Relaxed structures from a DFT study of a C vacancy near the interface of SiO2 on 4H-SiC(1-100)

They can include metastable forms and reference structures, such as a clean host or a free molecule. Learned potentials proposed many of the starting structures, and made any amorphous part.

A periodic cell (C79H4O69Si112, charge +2), relaxed in r2SCAN:
264
Lattice="12.3112 0 0 0 10.0772 0 -0.1149 0.7693 25.09" pbc="T T T"
C 10.679 6.994 0.041
Si 4.498 5.275 0.192
C 1.471 7.164 0.217
C 4.613 7.184 0.191
H 3.007 10.017 0.161
Si 10.712 5.122 0.264
Si 7.585 5.199 0.283
Si 1.462 5.273 0.285
Si 9.061 7.911 0.347
O 7.566 6.972 0.661
Si 12.183 7.727 1.046
Si 12.259 2.653 1.123
Si 2.995 2.773 1.108
C 6.044 4.595 1.079
C 9.124 4.605 1.147
C 12.256 4.551 1.14
Si 3.013 7.758 1.138
C 9.116 9.642 1.075
C 12.175 9.613 1.138
Si 6.057 2.696 1.156
Si 9.145 2.729 1.22
C 3.005 4.668 1.187
Si 6.048 7.762 1.218
C 3.002 9.626 1.188
C 6.144 9.628 1.15
Si 1.442 0.182 2.017
Si 4.543 0.2 2.027
Si 10.667 0.153 2.039
C 1.482 2.082 2.01
C 4.517 2.099 2.014
C 10.694 2.07 2.036
Si 7.631 0.181 2.069
C 7.605 2.085 2.059
Si 2.998 5.247 2.948
Si 6.056 5.216 2.921
Si 9.152 5.212 2.949
Si 12.238 5.202 2.918
C 3.003 7.136 2.921
C 6.056 7.119 2.949
C 12.214 7.103 2.859
C 9.152 7.055 3.131
Si 1.467 2.707 3.802
Si 4.523 2.706 3.809
Si 7.613 2.696 3.832
Si 10.705 2.688 3.817
C 1.462 4.598 3.828
C 4.534 4.596 3.82
C 7.598 4.586 3.813
C 10.702 4.575 3.811
Si 1.446 7.746 3.788
Si 4.519 7.758 3.835
Si 7.6 7.761 3.827
Si 10.718 7.751 3.801
C 1.448 9.633 3.8
C 4.544 9.644 3.809
C 7.627 9.636 3.835
C 10.687 9.63 3.818
Si 2.992 0.188 4.696
Si 6.077 0.194 4.709
Si 9.166 0.184 4.728
Si 12.235 0.188 4.705
C 2.993 2.082 4.699
C 6.07 2.083 4.694
C 9.164 2.079 4.711
C 12.241 2.08 4.7
Si 1.461 5.228 5.607
Si 4.541 5.228 5.598
Si 7.624 5.222 5.597
Si 10.704 5.219 5.591
C 1.462 7.123 5.585
C 4.542 7.124 5.602
C 7.629 7.116 5.611
C 10.711 7.113 5.602
Si 2.997 2.708 6.474
Si 6.085 2.706 6.465
Si 9.174 2.705 6.492
Si 12.237 2.707 6.48
C 3.006 4.598 6.497
C 6.079 4.595 6.473
C 9.17 4.596 6.482
C 12.231 4.596 6.496
Si 3.003 7.747 6.49
Si 9.176 7.75 6.494
Si 6.079 7.756 6.487
Si 12.25 7.751 6.496
C 3.001 9.634 6.477
C 6.092 9.638 6.481
C 9.177 9.634 6.498
C 12.239 9.635 6.486
C 4.546 2.083 7.331
C 1.454 2.083 7.361
C 7.629 2.083 7.354
C 10.715 2.09 7.397
Si 1.464 10.268 7.377
Si 4.546 10.266 7.358
Si 7.637 10.267 7.376
Si 10.716 10.269 7.399
Si 6.092 5.229 8.242
Si 3.017 5.228 8.287
Si 9.181 5.232 8.266
Si 12.232 5.23 8.281
C 3.025 7.122 8.276
C 6.118 7.12 8.253
C 9.183 7.125 8.272
C 12.24 7.122 8.284
Si 1.453 2.704 9.133
Si 4.559 2.711 9.087
Si 7.635 2.712 9.125
C 7.628 4.6 9.105
C 4.566 9.623 9.126
Si 10.727 2.717 9.189
C 1.456 4.592 9.157
C 4.577 4.599 9.173
C 10.7 4.607 9.215
Si 4.587 7.742 9.155
Si 1.482 7.751 9.162
Si 7.648 7.756 9.167
Si 10.703 7.754 9.194
C 1.469 9.635 9.158
C 7.653 9.639 9.151
C 10.73 9.641 9.182
C 3.018 2.053 9.923
C 6.083 2.076 9.964
C 9.17 2.081 10.027
Si 3.028 10.235 10.018
Si 6.102 10.269 10.006
C -0.043 2.103 10.124
Si 9.193 10.274 10.061
Si 12.262 10.276 10.102
Si 1.459 5.243 10.927
Si 7.628 5.248 10.852
C 1.494 7.132 10.936
C 4.65 7.124 10.942
Si 4.624 5.231 10.992
Si 10.706 5.263 11.022
C 7.662 7.141 10.954
C 10.691 7.153 11.004
Si 3.013 2.712 11.621
Si 6.042 2.692 11.711
Si 9.202 2.688 11.791
C 3.011 4.597 11.752
C 9.101 4.563 11.784
Si 3.085 7.707 11.787
Si -0.049 7.77 11.825
C 3.055 9.577 11.798
C 6.122 9.686 11.776
Si -0.034 2.762 11.945
C 6.192 4.56 11.871
C 12.245 4.653 11.945
Si 6.161 7.812 11.871
Si 9.156 7.821 11.907
C -0.033 9.632 11.9
C 9.206 9.698 11.854
C 4.499 2.098 12.586
C 7.584 2.125 12.648
C 1.604 2.05 12.686
C 10.711 2.084 12.739
Si 1.555 10.219 12.726
Si 4.573 10.286 12.666
Si 7.636 10.333 12.695
Si 10.75 10.287 12.824
O 8.701 4.948 13.147
O 3.26 6.939 13.239
O 12.23 7.115 13.324
Si 7.153 4.471 13.536
Si 2.978 5.345 13.467
O 6.386 7.519 13.503
O 8.961 7.574 13.541
Si 0.067 5.52 13.639
H 10.636 2.486 13.76
O 7.322 2.845 13.877
O 2.127 2.523 13.972
Si 3.776 2.787 14.135
H 4.606 9.832 14.069
O 1.552 5.245 14.204
O 1.756 9.708 14.247
O 7.602 9.746 14.212
O 4.016 4.416 14.311
Si 7.66 8.12 14.398
O 10.832 9.808 14.386
O 11.368 5.122 14.826
O 6.697 5.132 14.893
O 4.293 2.082 15.464
Si 1.808 8.992 15.703
O 2.845 7.734 15.785
Si 11.242 9.408 15.916
O 7.694 7.903 16.006
O 0.282 8.507 15.975
O 11.072 3.116 16.447
Si 11.373 4.707 16.393
Si 6.174 5.177 16.424
O 5.157 6.437 16.453
O 10.031 8.678 16.665
O 11.597 0.637 16.776
Si 4.073 7.55 16.847
O 2.328 10.092 16.789
Si 4.256 2.846 16.898
O 2.985 3.844 16.964
O 5.533 3.804 16.982
O 0.506 4.955 17.123
O 4.697 9.06 17.072
O 10.182 5.466 17.156
O 7.49 5.276 17.306
Si 8.587 8.391 17.327
Si 11.747 2.054 17.463
Si 3.658 10.163 17.734
O 0.973 2.46 17.755
Si 1.611 3.952 17.788
O 4.215 1.598 17.928
Si 8.855 5.555 18.076
O 7.997 9.696 18.144
O 3.415 7.12 18.269
O 8.726 7.161 18.406
O 11.035 2.135 18.91
O 8.953 4.418 19.247
O 3.33 9.602 19.223
O 2.022 4.39 19.29
Si 3.549 8.034 19.6
Si 8.195 10.249 19.694
O 8.077 1.834 19.954
O 9.699 9.711 20.018
O 5.044 7.824 20.171
O 12.075 8.267 20.188
Si 8.733 3.318 20.444
Si 11.439 2.221 20.48
O 2.384 7.586 20.605
O 7.132 9.431 20.65
Si 1.383 4.388 20.77
Si 11.066 9.399 20.806
O 0.371 3.148 20.873
O 0.549 5.773 20.944
O 11.828 0.735 20.984
Si 0.846 7.357 21.016
O 10.117 2.861 21.161
Si 6.279 8.13 21.158
O 7.194 6.793 21.301
O 8.039 4.284 21.615
O 2.554 4.179 21.906
Si 8.036 5.789 22.248
O 10.678 8.856 22.266
O 9.491 6.528 22.5
O 0.717 7.808 22.568
O 5.599 8.309 22.627
O 2.974 8.954 23.139
Si 9.926 7.904 23.267
Si 2.769 4.504 23.468
Si 1.436 8.768 23.626
Si 4.509 8.916 23.631
O 0.733 10.259 23.659
O 4.933 10.5 23.733
O 7.582 1.018 23.809
O 4.104 5.433 23.772
O 7.413 5.751 23.78
O 8.599 8.703 23.813
O 10.456 0.93 23.861
O 1.458 5.383 23.888
H 10.631 5.188 24.062
Si 11.965 1.044 24.518
Si 6.12 1.145 24.538
Si 9.019 1.315 24.517
O 2.869 3.256 24.553
O -0.095 2.655 24.735
O 5.892 2.745 24.767
O 9.035 2.921 24.781

A periodic cell (C79H4O69Si112), relaxed in r2SCAN:
264
Lattice="12.3112 0 0 0 10.0772 0 -0.1149 0.7693 25.09" pbc="T T T"
C 10.751 6.968 0.104
Si 4.501 5.257 0.199
C 1.497 7.156 0.227
C 4.605 7.168 0.196
H 3.02 10.005 0.169
Si 10.743 5.105 0.254
Si 7.554 5.178 0.268
Si 1.466 5.266 0.298
O 7.474 6.874 0.67
Si 9.145 7.791 0.789
Si 12.272 2.646 1.133
Si 3.003 2.759 1.118
C 12.276 4.531 1.15
C 6.029 4.558 1.082
C 9.123 4.578 1.089
Si 3.026 7.746 1.149
Si 12.213 7.716 1.062
C 9.15 9.666 1.128
Si 6.059 2.674 1.158
Si 9.151 2.711 1.185
C 3.009 4.654 1.19
Si 6.055 7.726 1.214
C 3.017 9.613 1.196
C 6.164 9.604 1.157
C 12.193 9.61 1.155
Si 1.456 0.172 2.025
Si 4.563 0.181 2.03
C 1.496 2.07 2.017
C 4.521 2.078 2.017
C 10.708 2.084 2.034
Si 7.656 0.181 2.08
Si 10.68 0.174 2.056
C 7.611 2.084 2.053
C 9.159 7.148 2.792
Si 6.062 5.21 2.915
Si 12.243 5.204 2.917
Si 9.154 5.26 2.874
C 3.012 7.129 2.93
C 12.232 7.101 2.866
Si 3.005 5.24 2.952
C 6.056 7.111 2.953
Si 10.68 7.734 3.747
Si 1.474 2.702 3.803
Si 4.533 2.697 3.808
Si 7.627 2.711 3.816
Si 10.705 2.709 3.805
C 1.468 4.593 3.829
C 4.54 4.587 3.819
C 7.622 4.603 3.785
C 10.688 4.598 3.786
Si 1.451 7.741 3.792
Si 4.536 7.75 3.838
Si 7.656 7.736 3.774
C 1.459 9.629 3.807
C 4.556 9.636 3.814
C 7.639 9.627 3.835
C 10.698 9.626 3.82
Si 3.002 0.182 4.695
Si 6.097 0.185 4.702
Si 9.175 0.184 4.717
Si 12.236 0.183 4.7
C 3.001 2.077 4.699
C 6.085 2.081 4.684
C 9.171 2.083 4.703
C 12.241 2.083 4.693
Si 1.466 5.225 5.604
Si 4.549 5.224 5.594
Si 7.634 5.231 5.573
Si 10.702 5.231 5.568
C 1.467 7.12 5.586
C 4.55 7.12 5.604
C 7.646 7.122 5.568
C 10.704 7.122 5.556
Si 3.004 2.705 6.469
Si 6.096 2.706 6.454
Si 9.18 2.709 6.48
Si 12.239 2.71 6.47
C 3.012 4.595 6.494
C 6.093 4.596 6.458
C 9.176 4.598 6.47
C 12.23 4.599 6.483
Si 3.01 7.742 6.487
Si 6.109 7.746 6.466
Si 9.181 7.746 6.47
Si 12.234 7.744 6.473
C 3.009 9.631 6.475
C 6.102 9.633 6.475
C 9.184 9.635 6.491
C 12.244 9.633 6.481
C 4.556 2.08 7.321
C 7.637 2.083 7.347
Si 4.557 10.261 7.348
C 1.458 2.082 7.353
C 10.719 2.091 7.39
Si 1.468 10.264 7.367
Si 7.645 10.266 7.365
Si 10.72 10.269 7.388
Si 6.098 5.229 8.229
C 6.123 7.121 8.241
Si 3.022 5.226 8.281
Si 9.184 5.233 8.252
Si 12.231 5.23 8.269
C 3.028 7.121 8.273
C 9.187 7.127 8.257
C 12.24 7.124 8.27
Si 1.456 2.702 9.125
Si 4.566 2.709 9.076
Si 7.64 2.712 9.116
C 1.458 4.593 9.146
C 7.632 4.601 9.092
Si 1.48 7.747 9.148
Si 4.598 7.737 9.141
C 4.571 9.621 9.118
C 7.657 9.638 9.142
Si 10.727 2.718 9.182
C 4.582 4.599 9.163
C 10.703 4.61 9.204
Si 7.654 7.753 9.152
Si 10.705 7.753 9.179
C 1.472 9.634 9.15
C 10.733 9.643 9.173
C 3.024 2.053 9.91
C 6.086 2.076 9.953
C 9.173 2.083 10.018
Si 3.033 10.232 10.003
Si 6.106 10.268 9.992
Si 9.195 10.277 10.046
C -0.04 2.104 10.114
Si -0.046 10.277 10.087
Si 7.631 5.242 10.84
Si 1.46 5.241 10.915
C 1.495 7.133 10.928
C 4.65 7.122 10.935
C 7.664 7.14 10.947
Si 4.629 5.228 10.978
Si 10.702 5.264 11.013
C 10.692 7.158 10.996
Si 3.015 2.706 11.608
Si 6.051 2.688 11.705
C 3.013 4.595 11.74
Si 9.194 2.692 11.789
C 9.108 4.567 11.763
Si 3.089 7.705 11.772
Si -0.048 7.771 11.811
C 3.055 9.575 11.79
C 6.122 9.683 11.763
C 9.204 9.7 11.841
Si -0.033 2.76 11.937
C 6.191 4.561 11.857
C 12.246 4.656 11.933
Si 6.163 7.811 11.855
Si 9.158 7.823 11.891
C -0.032 9.634 11.89
C 4.501 2.098 12.575
C 7.587 2.13 12.622
Si 4.575 10.285 12.646
C 1.6 2.054 12.662
C 10.714 2.091 12.724
Si 1.56 10.226 12.701
Si 7.632 10.344 12.67
Si 10.748 10.294 12.798
O 8.693 4.961 13.134
O 3.255 6.937 13.231
O 12.23 7.115 13.315
Si 2.977 5.341 13.447
Si 7.154 4.462 13.517
O 6.386 7.533 13.497
O 8.963 7.588 13.534
Si 0.069 5.518 13.619
H 10.639 2.487 13.747
O 7.3 2.849 13.878
O 2.128 2.527 13.961
Si 3.775 2.785 14.114
H 4.609 9.833 14.052
O 1.552 5.247 14.195
O 1.75 9.723 14.235
O 7.602 9.765 14.196
O 4.011 4.416 14.306
Si 7.662 8.14 14.378
O 10.824 9.807 14.367
O 11.378 5.12 14.821
O 6.692 5.144 14.873
O 4.272 2.091 15.462
Si 1.805 9.008 15.684
O 2.843 7.751 15.779
Si 11.243 9.428 15.892
O 7.702 7.935 15.995
O 0.28 8.52 15.969
Si 11.371 4.729 16.391
Si 6.172 5.187 16.398
O 11.051 3.145 16.488
O 5.154 6.449 16.451
O 11.622 0.671 16.722
O 10.036 8.723 16.677
Si 4.068 7.561 16.841
O 2.325 10.104 16.779
Si 4.248 2.861 16.886
O 5.53 3.816 16.967
O 2.985 3.866 16.984
O 0.503 4.978 17.128
O 10.182 5.507 17.141
O 4.694 9.072 17.073
O 7.487 5.292 17.287
Si 8.585 8.422 17.319
Si 11.747 2.061 17.464
Si 3.651 10.176 17.726
O 0.969 2.484 17.759
Si 1.606 3.976 17.798
O 4.21 1.611 17.921
Si 8.85 5.579 18.058
O 7.994 9.724 18.146
O 3.404 7.133 18.262
O 8.715 7.184 18.391
O 11.045 2.072 18.916
O 8.953 4.431 19.22
O 3.315 9.614 19.213
O 2.004 4.414 19.303
Si 3.512 8.044 19.6
Si 8.164 10.274 19.705
O 8.058 1.866 19.956
O 9.65 9.725 20.065
O 4.996 7.824 20.193
O 11.986 8.253 20.248
Si 8.727 3.354 20.442
Si 11.427 2.199 20.491
O 2.313 7.605 20.566
O 7.069 9.459 20.627
Si 1.364 4.386 20.787
O 0.371 3.126 20.853
Si 10.991 9.389 20.893
O 11.78 0.721 21.038
O 0.521 5.765 20.968
Si 0.793 7.358 21.043
O 10.116 2.888 21.138
Si 6.251 8.141 21.161
O 7.192 6.822 21.283
O 8.055 4.34 21.598
O 2.537 4.171 21.914
Si 8.009 5.833 22.285
O 10.575 8.86 22.337
O 9.414 6.6 22.642
O 0.699 7.819 22.586
O 5.594 8.305 22.633
O 2.977 8.933 23.127
Si 2.764 4.498 23.482
Si 9.876 7.971 23.456
Si 1.445 8.763 23.648
Si 4.506 8.903 23.651
O 0.755 10.258 23.675
O 4.933 10.484 23.747
O 7.587 0.993 23.802
O 4.098 5.424 23.769
O 7.299 5.717 23.761
O 10.48 0.907 23.875
O 1.457 5.384 23.89
H 10.712 5.196 24.04
O 8.633 8.746 24.136
Si 11.974 1.033 24.54
Si 6.141 1.114 24.55
Si 9.027 1.219 24.552
O 2.867 3.247 24.556
O -0.077 2.647 24.743
O 5.892 2.715 24.771
O 9.043 2.851 24.773

A periodic cell (C79H4O69Si112, charge -1, net moment 1 μB), relaxed in r2SCAN:
264
Lattice="12.3112 0 0 0 10.0772 0 -0.1149 0.7693 25.09" pbc="T T T"
C 10.649 7.003 0.096
Si 10.691 5.121 0.217
Si 4.481 5.263 0.209
C 1.456 7.16 0.238
C 4.58 7.169 0.201
H 3.005 10.001 0.184
Si 7.521 5.204 0.253
Si 1.436 5.275 0.299
O 7.445 6.89 0.509
Si 9.134 2.613 1.094
Si 12.246 2.647 1.128
Si 2.983 2.759 1.129
C 9.094 4.535 1.053
C 12.234 4.544 1.133
C 6.006 4.563 1.099
Si 3.002 7.744 1.15
Si 12.148 7.754 1.087
C 6.133 9.606 1.147
C 9.122 9.631 1.144
C 12.206 9.635 1.149
Si 6.027 2.684 1.175
C 2.983 4.654 1.193
Si 6.09 7.715 1.158
C 3 9.611 1.21
Si 9.461 7.83 1.29
Si 10.67 0.148 2.036
Si 1.443 0.178 2.026
Si 4.552 0.17 2.033
C 1.476 2.077 2.026
C 4.495 2.074 2.041
C 7.588 2.064 2.04
C 10.694 2.069 2.028
Si 7.63 0.166 2.054
Si 6.051 5.202 2.91
Si 9.136 5.173 2.873
Si 12.227 5.191 2.91
C 3.006 7.12 2.934
C 6.066 7.102 2.928
C 9.143 7.055 2.941
C 12.236 7.081 2.884
Si 2.991 5.232 2.953
Si 1.462 2.691 3.807
Si 4.518 2.686 3.816
Si 7.613 2.681 3.801
Si 10.694 2.682 3.79
C 1.454 4.58 3.832
C 4.528 4.579 3.826
C 7.603 4.568 3.792
C 10.681 4.569 3.791
Si 1.448 7.729 3.794
Si 4.538 7.739 3.82
Si 7.621 7.716 3.806
Si 10.702 7.73 3.763
C 1.449 9.619 3.813
C 4.546 9.623 3.82
C 7.628 9.606 3.832
C 10.691 9.617 3.828
Si 2.994 0.169 4.696
Si 6.087 0.168 4.701
Si 9.168 0.166 4.712
Si 12.225 0.171 4.703
C 2.988 2.064 4.711
C 6.074 2.062 4.69
C 9.159 2.064 4.701
C 12.231 2.068 4.698
Si 1.457 5.214 5.602
Si 4.541 5.212 5.593
Si 7.626 5.209 5.572
Si 10.696 5.218 5.567
C 1.464 7.109 5.596
C 4.549 7.108 5.601
C 7.633 7.103 5.59
C 10.711 7.108 5.583
Si 2.995 2.692 6.473
Si 6.089 2.689 6.452
Si 9.172 2.692 6.473
Si 12.231 2.694 6.468
C 3.004 4.583 6.5
C 6.084 4.579 6.464
C 9.17 4.582 6.474
C 12.224 4.584 6.489
Si 3.008 7.729 6.485
Si 6.1 7.731 6.475
Si 9.179 7.73 6.474
Si 12.234 7.73 6.485
C 3.003 9.618 6.483
C 6.095 9.618 6.482
C 9.176 9.619 6.495
C 12.239 9.618 6.49
C 4.549 2.067 7.328
Si 4.551 10.247 7.349
C 1.45 2.068 7.361
C 7.63 2.068 7.351
C 10.711 2.076 7.393
Si 1.462 10.25 7.369
Si 7.639 10.249 7.365
Si 10.713 10.253 7.385
Si 6.093 5.214 8.23
Si 3.017 5.213 8.281
Si 9.18 5.219 8.252
Si 12.227 5.217 8.27
C 3.027 7.108 8.28
C 6.116 7.106 8.254
C 9.182 7.112 8.268
C 12.241 7.11 8.286
Si 1.451 2.689 9.126
Si 4.562 2.696 9.077
Si 7.636 2.697 9.115
C 7.628 4.587 9.097
Si 4.594 7.724 9.148
C 4.567 9.608 9.125
C 7.653 9.624 9.148
Si 10.721 2.704 9.18
C 1.453 4.58 9.153
C 4.578 4.586 9.169
C 10.699 4.596 9.208
Si 1.479 7.734 9.153
Si 7.65 7.739 9.158
Si 10.701 7.739 9.183
C 1.469 9.621 9.158
C 10.728 9.629 9.178
C 3.019 2.041 9.915
C 6.083 2.063 9.958
C 9.168 2.069 10.022
Si 3.03 10.22 10.005
Si 6.102 10.255 9.995
Si 9.191 10.263 10.048
C -0.045 2.091 10.119
Si 12.26 10.263 10.087
Si 7.629 5.229 10.842
Si 1.458 5.229 10.917
C 1.494 7.12 10.937
C 4.649 7.11 10.947
Si 4.627 5.216 10.981
Si 10.7 5.251 11.013
C 7.662 7.127 10.959
C 10.689 7.145 11.005
Si 3.013 2.695 11.611
Si 6.05 2.676 11.706
C 3.011 4.584 11.745
Si 9.192 2.679 11.789
C 9.107 4.554 11.766
Si 3.087 7.693 11.778
Si -0.049 7.759 11.816
C 3.054 9.564 11.794
C 6.12 9.672 11.77
C 9.202 9.688 11.847
Si -0.036 2.747 11.938
C 6.19 4.549 11.863
C 12.243 4.644 11.938
Si 6.162 7.799 11.866
Si 9.156 7.811 11.899
C -0.035 9.622 11.893
C 4.5 2.087 12.578
C 7.586 2.119 12.624
Si 4.572 10.275 12.649
C 1.599 2.044 12.666
C 10.712 2.079 12.728
Si 1.557 10.216 12.698
Si 7.631 10.334 12.672
Si 10.746 10.282 12.801
O 8.696 4.949 13.137
O 3.252 6.927 13.24
O 12.229 7.103 13.322
Si 2.975 5.331 13.449
Si 7.156 4.451 13.52
O 6.389 7.531 13.514
O 8.964 7.582 13.547
Si 0.068 5.505 13.621
H 10.634 2.477 13.75
O 7.303 2.838 13.882
O 2.131 2.512 13.967
Si 3.777 2.777 14.115
H 4.604 9.827 14.057
O 1.551 5.234 14.2
O 1.747 9.715 14.232
O 7.604 9.763 14.203
O 4.012 4.408 14.308
Si 7.666 8.14 14.393
O 10.827 9.796 14.372
O 11.381 5.106 14.827
O 6.705 5.132 14.881
O 4.285 2.092 15.465
Si 1.812 9.009 15.682
O 2.855 7.758 15.78
Si 11.254 9.425 15.896
O 7.715 7.949 16.013
O 0.291 8.516 15.974
Si 11.37 4.725 16.399
Si 6.179 5.193 16.402
O 5.172 6.464 16.435
O 11.048 3.142 16.505
O 11.633 0.674 16.716
O 10.056 8.715 16.687
Si 4.086 7.573 16.837
O 2.331 10.118 16.762
Si 4.248 2.868 16.886
O 5.525 3.829 16.976
O 2.978 3.865 16.97
O 0.502 4.976 17.136
O 10.179 5.509 17.138
O 4.7 9.088 17.068
O 7.488 5.301 17.299
Si 8.605 8.429 17.341
Si 11.749 2.056 17.477
Si 3.648 10.185 17.723
O 0.971 2.485 17.766
Si 1.61 3.977 17.805
O 4.206 1.62 17.924
Si 8.856 5.579 18.07
O 8.048 9.736 18.177
O 3.437 7.135 18.256
O 8.728 7.184 18.404
O 11.048 2.051 18.925
O 8.967 4.426 19.219
O 3.288 9.616 19.197
O 2.029 4.414 19.301
Si 3.521 8.051 19.596
Si 8.201 10.28 19.75
O 8.094 1.874 19.986
O 9.672 9.707 20.136
O 5.003 7.881 20.189
O 12.062 8.277 20.204
Si 11.444 2.194 20.501
Si 8.752 3.375 20.473
O 2.344 7.566 20.554
O 7.082 9.471 20.634
O 0.395 3.121 20.828
Si 1.377 4.389 20.786
O 0.519 5.761 20.938
Si 11.053 9.372 20.911
O 11.81 0.722 21.043
Si 0.82 7.352 21.036
O 10.149 2.91 21.146
Si 6.244 8.173 21.183
O 7.121 6.81 21.278
O 8.099 4.39 21.605
O 2.535 4.178 21.922
Si 7.937 5.866 22.326
O 10.767 8.726 22.328
O 0.758 7.779 22.579
O 5.595 8.363 22.649
O 9.223 6.767 22.778
O 2.967 8.9 23.114
Si 2.748 4.5 23.499
Si 9.798 8.162 23.47
Si 1.439 8.755 23.656
Si 4.479 8.919 23.67
O 0.788 10.263 23.677
O 10.541 0.889 23.84
O 7.424 1.13 23.751
O 4.079 5.425 23.779
O 7.197 5.632 23.761
O 8.718 9.297 23.757
O 4.819 10.514 23.786
O 1.437 5.381 23.895
H 10.703 5.251 23.985
Si 8.953 0.873 24.4
Si 11.988 1.049 24.529
Si 6.047 1.168 24.55
O 2.844 3.247 24.567
O -0.057 2.665 24.738
O 9.044 2.628 24.767
O 5.756 2.759 24.791
